DFT results

| Formula | Space group | Functional | Remark | net magnetic moment μ [Bohr magnetons per atom] |
|---|---|---|---|---|
| tetragonal Cu2InGaSe4 | I-42m | r²SCAN | - | 0.00 |
| hexagonal NiPdGe | P-62m | r²SCAN | - | 0.00 |
| neltnerite (CaMn6SiO12) | - | r2SCAN+U | - | 1.20 |
| Zr3Co8Cu | R3m | r²SCAN | - | 0.80 |
| trigonal Bi4Te2Se | P-3m1 | r2SCAN+D4 | - | 0.00 |
| HoNi2B | Pnma | r2SCAN+rVV10 | 4f moments left out | 0.00 |
| monoclinic MoTeSe | Cm | r2SCAN+rVV10 | - | 0.00 |
| tetragonal Na5Tm4Si4O16F | I-4 | r2SCAN+rVV10 | 4f moments left out | 0.00 |
| schafarzikite-type ZnSb2O4 | - | HSE | - | 0.00 |
| orthorhombic HgCd2S3 | Fdd2 | r2SCANh | - | 0.00 |
| orthorhombic Sc5Ga2Sb | Cmcm | r2SCAN+rVV10 | - | 0.00 |
| monoclinic Nb5Se8 | C2/m | r2SCAN+rVV10 | - | 0.00 |
| orthorhombic BaZrO3 | Imma | r2SCAN+rVV10 | - | 0.00 |
| MgZr3O | Cmcm | r²SCAN | - | 0.00 |
| ε-In2S3 | - | r2SCAN+rVV10 | - | 0.00 |
| monoclinic ZrSnO4 | P2/c | HSEsol | - | 0.00 |
| monoclinic Sr3WO6 | Cc | HSE | - | 0.00 |
| trigonal Ti3NbAl2 | P-3m1 | r²SCAN | the magnetic order is undecided | 0.02 |
| tetragonal Hf2ZrGeO8 | I-42m | PBE0 | - | 0.00 |
| GaAlO3 | Pna21 | HSE | - | 0.00 |
| orthorhombic ZrGe2O6 | Pbcn | r²SCAN | - | 0.00 |
| Ca3ScSi8 | P-4m2 | r²SCAN | - | 0.00 |
| orthorhombic Fe5Sn | Cmmm | r2SCAN+rVV10 | - | 2.21 |
| BaAg2O2 | I41/amd | r²SCAN | - | 0.00 |